Simulation summary

La₂ScAlO₆ (I4/m, No. 87) was studied in DFT-r2SCAN, where its directionally averaged hole effective mass (harmonic mean) equals 1.092 mₑ and its median optical transition energy E_med equals 8.903 eV.
Within DFT-PBEsol, Au₃AsSe₃ (R3c, No. 161) is found to have a directionally averaged hole effective mass (harmonic mean) of 0.484 mₑ.
Within BLYP, Cs₂InH₅ (P4/mmm, No. 123) is found to have a directionally averaged hole effective mass (harmonic mean) of 0.856 mₑ.
sodium carbodiimide (C2/m, No. 12) (+2% biaxial strain in the (001) plane, other dimensions held) was studied in DFT-HSE06 (remark: doubtful), where its directionally averaged hole effective mass (harmonic mean) equals 2.056 mₑ.
Within TASK, KCaClBr₂ (Cmcm, No. 63) is found to have a directionally averaged hole effective mass (harmonic mean) of 1.629 mₑ.
Mg₃Zn₃S₅Se (P1, No. 1) (+1.2% uniaxial strain along [100]) was studied in DFT-r2SCAN, where its directionally averaged hole effective mass (harmonic mean) equals 0.577 mₑ, its strain-induced change in total energy equals 0.650 meV/atom and its uniaxial normal stress (compression negative) equals 0.852 GPa.
C2HgN2Se2 (C2/m) (at 1 GPa) was studied in GLLB-SC, where its directionally averaged hole effective mass (harmonic mean) equals 1.052 mₑ.
Si2H7NS (Cc) was studied in r2SCAN+rVV10+SOC (remark: doubtful), where its directionally averaged hole effective mass (harmonic mean) equals 1.782 mₑ.
Within DFT-PBEsol, Ga2Si2O7 (C2/m) (-3.6% uniaxial strain along [001]) is found to have a directionally averaged hole effective mass (harmonic mean) of 1.478 mₑ, a strain-induced change in total energy of 10.63 meV/atom and a uniaxial normal stress (compression negative) of -8.540 GPa.
Within DFT (LDA), BiSF (P3m1, No. 156) is found to have a directionally averaged hole effective mass (harmonic mean) of 0.797 mₑ.
Within DFT-r2SCAN, LuMoN3 (Ama2) is found to have a directionally averaged hole effective mass (harmonic mean) of 0.779 mₑ and a median optical transition energy E_med of 5.099 eV.
Cd2Mg5S4Se3 (R3m) was studied in MS1, where its directionally averaged hole effective mass (harmonic mean) equals 0.513 mₑ.
moganite (silicon(IV) oxide) (C2/c, No. 15) (+0.8% biaxial strain in the (010) plane) was studied in DFT-r2SCAN, where its directionally averaged hole effective mass (harmonic mean) equals 3.120 mₑ, its strain-induced change in total energy equals 0.117 meV/atom and its average in-plane stress (tensile positive) equals 0.687 GPa.
Ag₆AsPS₆ (R3, No. 146) was studied in DFT-r2SCAN, where its directionally averaged hole effective mass (harmonic mean) equals 0.567 mₑ.
Within LDA+U, ZnHgV₂O₇ (C2, No. 5) (C2 order with 33% unlike pairs) is found to have a directionally averaged hole effective mass (harmonic mean) of 2.404 mₑ.
LaClAt2 (R3m) was studied in r2SCAN+rVV10, where its directionally averaged hole effective mass (harmonic mean) equals 0.518 mₑ.
Within SOGGA, K₂PdH₆ (Fm3̄m, No. 225) (remark: doubtful) is found to have a directionally averaged hole effective mass (harmonic mean) of 2.553 mₑ.
Within vdW-DF-C09, wolframite-type scandium orthotantalate (P2/c, No. 13) is found to have a directionally averaged hole effective mass (harmonic mean) of 3.008 mₑ.
Within mBJ, Cs3SbO4 (Imm2) (remark: doubtful) is found to have a directionally averaged hole effective mass (harmonic mean) of 8.117 mₑ.
Within DFT-HSE06, C₁₂O₁₂Ru₄S₄ (I4̄3m, No. 217) (at 1.5 GPa) (remark: doubtful) is found to have a directionally averaged hole effective mass (harmonic mean) of 5.735 mₑ.
Within r2SCAN+D3(BJ), C5H4N2O3S2 (P-1) (remark: doubtful) is found to have a directionally averaged hole effective mass (harmonic mean) of 1.844 mₑ.
NaYO2 (R-3m) was studied in DFT-r2SCAN (remark: doubtful), where its directionally averaged hole effective mass (harmonic mean) equals 2.810 mₑ.
C₆H₈As₂O₄S (P2₁/m, No. 11) was studied in rVV10, where its directionally averaged hole effective mass (harmonic mean) equals 0.593 mₑ.
disodium disulfide (Cmce, No. 64) (+0.75% shear strain between [100] and [010]) was studied in DFT-r2SCAN (remark: doubtful: it relaxed to a cell whose proportions differ from the given one's by over 8%), where its directionally averaged hole effective mass (harmonic mean) equals 1.762 mₑ, its strain-induced change in total energy equals 0.111 meV/atom and its tangential stress equals 0.229 GPa.